{"formula": "a free-standing (-201) film of 6 cation layers cut from β (C2/m) Ga2O3", "case": "indexed on a 12.2 × 3.0 × 5.8 Å cell, 2×1 cell, with 1 NH3 taken up on each face per 45 Å² cell", "xc": "one-shot HSE06 on r2SCAN+rVV10 orbitals and geometries", "remark": "not checked against measurements; sensitive to the arrangement of H", "ionization energy shift with respect to the bare film (referenced to the bulk band edge, average of both faces) [eV]": -2.93}
{"formula": "hydrogen-passivated silicon (001) surface with 2×1 periodicity", "case": "reaction GeH4(g) + H* → GeH3* + H2(g) (exchange with a surface group; the molecule's Ge atom gives one of its own H atoms to the leaving group, and takes the surface's) at a surface Ge atom next to Ge, 2.36 nm² cell", "xc": "HSE06-D3(BJ)//r2SCAN+rVV10", "remark": "not checked against measurements", "binding energy before reaction (negative if bound) [eV]": -0.29, "reaction energy after desorption of the gaseous product, relative to the separated reactants [eV]": -0.53, "pre-desorption reaction energy, from separated reactants to adsorbed products [eV]": -0.58, "ΔE_des of the gaseous product [eV]": 0.05}
{"formula": "the gas-phase dissociative electron attachment e⁻ + HMe-amd → CH3NCCH3 + NHMe⁻", "case": "parent molecule: N,N'-dimethylacetamidine", "xc": "B2GP-PLYP-D3(BJ)//ωB97X-D3(BJ)", "remark": "not checked against measurements", "thermodynamic threshold (T = 0 K) [eV]": 3.45}
{"formula": "the reaction SiClF2* → SiClF* + F* on Si-terminated IrSi(011) (axes b < a < c)", "xc": "RPBE//rev-vdW-DF2", "activation energy (Ea) relative to the adsorbed reactant state [eV]": 0.35}
{"formula": "hydroxylated w-ZnO(0001) with a bridging OH density of 5.6 nm⁻²", "case": "band of the O-H stretch of OH bonded to three Zn (2 modes per cell) at the reacting site before the step O-H* + SiMe3(NMe2) → O-SiMe3* + HNMe2, 1.1 nm² cell", "xc": "rev-vdW-DF2", "remark": "not checked against measurements; the slab has an unscreened polarization field", "infrared band strength per cell for out-of-plane polarisation [km/mol]": 1.7}
{"formula": "amorphous In-Ga-Zn oxide (In:Ga:Zn = 4:2:3)", "case": "In atom (bonded to 5 O at 2.06 to 2.30 Å), defect-free, quenched sample 6", "xc": "LAK on r2SCAN geometries", "remark": "such values missed their lab check, which had only other elements; a learned potential made the glass", "¹¹⁵In quadrupolar coupling constant C_Q [MHz]": 411}
{"formula": "splitting of (CH₃)₂NNH₂* into co-products N(CH₃)₂* and NH₂* on the (0001) face of ruthenium", "xc": "optB88-vdW//rev-vdW-DF2", "remark": "the same calculation in rev-vdW-DF2 missed its lab check", "activation energy (Ea) relative to the adsorbed reactant state [eV]": 0.30, "TS energy vs. gas-phase reactant [eV]": -1.51}
{"formula": "CaAuAl", "sg": "Pnma", "case": "r2SCAN structure, axes b < a < c", "xc": "r2SCAN + Boltzmann transport with a constant mean free path", "remark": "this method missed its lab check; the bands' parts of the mean Hall coefficient nearly cancel, so unequal scattering could change even its sign", "ordinary RH at 295 K (H ∥ a, low-field limit, negative if electron-like) [×10⁻¹⁰ m³/C]": 0.350, "ordinary low-field Hall coefficient RH for B ∥ b at 295 K (negative for electrons) [×10⁻¹⁰ m³/C]": -0.870, "ordinary weak-field Hall coefficient at 295 K with the field along the c axis (negative for electron-like carriers) [×10⁻¹⁰ m³/C]": 0.600, "direction-averaged ordinary low-field Hall coefficient RH at 295 K (negative for electrons) [×10⁻¹⁰ m³/C]": 0.027}
{"formula": "freestanding (100)-oriented rutile TiO₂ (P42/mnm) film 6 cation layers thick", "case": "in-plane lattice relaxed, with areas as cut, bare", "xc": "r2SCAN+rVV10", "remark": "not checked against measurements", "magnitude of the lateral cation–anion polar displacement at the film's mid-thickness [Å]": 0.111, "magnitude of the out-of-plane cation–anion polar displacement at the film center [Å]": 0.000}
{"formula": "ZB GaAs", "case": "substitutional oxygen on the arsenic site, charge +1, no free-carrier scattering, 1e20 defects/cm³", "xc": "r2SCAN + T-matrix and Boltzmann transport", "remark": "this method missed its lab check on dopants that give free carriers; the defect's scattering is probably a little low", "mean defect scattering rate of 0.5 THz phonons [ns⁻¹]": 0.090, "mean defect scattering rate of 1 THz phonons [ns⁻¹]": 2.0, "mean defect scattering rate of 1.5 THz phonons [ns⁻¹]": 22, "mean defect scattering rate of 2 THz phonons [ns⁻¹]": 50, "mean defect scattering rate of 3 THz phonons [ns⁻¹]": 75, "mean defect scattering rate of 4 THz phonons [ns⁻¹]": 11}
{"formula": "gas-phase reaction WF6 + SiH3OSiOSiH3 → W(SiF(OSiH3)2)F5", "case": "second reactant: a molecular model of a twofold Si, which is a silylene; surface modeled: silica", "xc": "transition-state theory with Eckart tunneling on ωB97M-V//ωB97X-D3(BJ)", "remark": "not checked against measurements", "log10(k∞/cm³ molecule⁻¹ s⁻¹) at 100 °C": -16.4, "log10(k∞/cm³ molecule⁻¹ s⁻¹) at 200 °C": -16.1, "log10(k∞/cm³ molecule⁻¹ s⁻¹) at 300 °C": -16.0, "log10(k∞/cm³ molecule⁻¹ s⁻¹) at 400 °C": -15.8}
{"formula": "HfI₄···N₂H₄ precursor complex on the gas-phase protolysis pathway to Hf(NH₂NH)I₃ + HI", "case": "singlet", "xc": "ωB97M-V//ωB97X-D3(BJ)", "remark": "not checked against measurements", "enthalpy change from the free reactants at 298 K [kJ/mol]": -119.7}
{"formula": "TiSi2", "sg": "Fddd", "case": "C54 structure, axes b < a < c, in tension along [110], other stresses relaxed", "xc": "r²SCAN", "small-strain Young's modulus [GPa]": 296}
{"formula": "amorphous In-Zn mixed oxide with a molar In-to-Zn ratio of 2:1", "case": "O atom (bonded to 2 In and 2 Zn at 2.04 to 2.22 Å), defect-free, quenched sample 1", "xc": "r2SCAN with semicore states", "remark": "such values missed their lab check; a learned potential made the glass", "C_Q(¹⁷O) [MHz]": 3.59}
{"formula": "Nb", "sg": "Im-3m", "case": "Ga on Nb's site", "xc": "RPBE + defect scattering theory", "residual resistivity per atomic percent in the dilute limit [μΩ cm per at.%]": 4.83}
{"formula": "gas-phase electron-impact dissociative ionization C₂F₅CH₂OH + e⁻ → CF₃CFCH₂OH⁺ (rearranged) + F + 2e⁻", "case": "parent molecule: 2,2,3,3,3-pentafluoro-1-propanol", "xc": "ωB97M-V//ωB97X-D3(BJ)", "thermodynamic threshold (T = 0 K) [eV]": 13.29}
{"formula": "initially bare α-Al2O3(0001), after adsorbing 0.7 HBr per nm²", "case": "reaction HBr(g) → HBr(surface, split or whole), 1.37 nm² cell", "xc": "HSE06//r2SCAN+rVV10", "remark": "not checked against measurements", "avg. reaction energy, zero to current coverage [eV]": -2.03}
{"formula": "diamond cubic Si", "sg": "Fd3̄m", "case": "zirconium interstitial defect, charge +1, spin 3/2, about Td symmetry, nucleus: Si with 4 Si at 2.35 to 2.36 Å, 5.96 Å from the atom with the most spin, mean of 12 alike", "xc": "DD-PBE0 on HSE06 geometries", "remark": "the isotropic part lacks core polarization", "Fermi-contact hyperfine coupling a for silicon-29 [MHz]": -3.92, "A_dip(²⁹Si) (A∥ = A_iso + 2A_dip) [MHz]": -0.28}
{"formula": "Ga(C₂H₅)₃···CH₃OH precursor complex on the gas-phase protolysis pathway to Ga(C₂H₅)₂(CH₃O) + C₂H₆", "case": "singlet", "xc": "ωB97M-V//ωB97X-D3(BJ)", "remark": "not checked against measurements", "enthalpy change from the free reactants at 298 K [kJ/mol]": -53.9}
{"formula": "Ir(CH₃C(O)CC(CH₃)O) adspecies on (111)-oriented Ir", "xc": "rev-vdW-DF2", "nearest-neighbour distance from adsorbate Ir to surface Ir [Å]": 2.40, "shortest adsorbate-to-substrate C–Ir bond distance [Å]": 2.11, "shortest adsorbate-to-substrate O–Ir bond distance [Å]": 2.08, "r_max(C–C), adsorbate-internal bonds [Å]": 1.52, "iridium–oxygen bond length in the adsorbate [Å]": 1.90, "d_max(C-O) within the adsorbate [Å]": 1.42}
{"formula": "amorphous In-Zn mixed oxide with a molar In-to-Zn ratio of 1:5", "case": "O atom (neighbours Zn at 1.90 Å (which has 3 O), Zn at 2.04 Å (4 O), Zn at 2.07 Å (4 O), In at 2.25 Å (5 O); 2.16 Å from the defect) at an O vacancy (charge +1; the missing O was bonded to 4 Zn; nearest metals Zn at 1.9 Å, Zn at 1.9 Å, Zn at 2.0 Å, Zn at 2.1 Å and Zn at 3.5 Å)", "xc": "LAK on r2SCAN geometries", "remark": "a learned potential made the glass; it may ionize in a larger cell; this form is never the stable one in HSE06", "atomic s spin population ρs in the PAW sphere [electrons]": 0.005, "on-site p spin magnetisation within the PAW radius [electrons]": 0.039}
{"formula": "(001) twin plane in monoclinic ZrO₂", "xc": "r²SCAN", "remark": "from thin grains and few k-points, so it can be tenths of an eV off; may depend on the cell's size", "EHO − E_VBM(bulk) [eV]": -0.08, "lowest unoccupied level relative to the bulk conduction band minimum [eV]": 0.16}
{"formula": "N occupying the oxygen site in underdense a-InGaZnO₄ (ρ = 4.75 g cm⁻³)", "case": "Fermi level at the conduction band minimum, against ½N2 and ½O2", "xc": "r²SCAN", "remark": "a learned potential made the glass; not checked against measurements, and a related check on crystals missed", "standard deviation of the formation energy over sites, charge state +1 [eV]": 0.43, "standard deviation of the formation energy over sites, charge state -1 [eV]": 0.32}
{"formula": "HfCoAs", "sg": "Pnma", "case": "r2SCAN structure, axes b < a < c", "xc": "PBEsol + Boltzmann transport with a constant mean free path", "remark": "the same calculation in r2SCAN missed its lab check; its Fermi surface is small, so slight doping could change this greatly", "ordinary RH at 295 K (H ∥ a, low-field limit, negative if electron-like) [×10⁻¹⁰ m³/C]": -207, "ordinary low-field Hall coefficient RH for B ∥ b at 295 K (negative for electrons) [×10⁻¹⁰ m³/C]": -2.83, "ordinary weak-field Hall coefficient at 295 K with the field along the c axis (negative for electron-like carriers) [×10⁻¹⁰ m³/C]": 162, "direction-averaged ordinary low-field Hall coefficient RH at 295 K (negative for electrons) [×10⁻¹⁰ m³/C]": -16.1}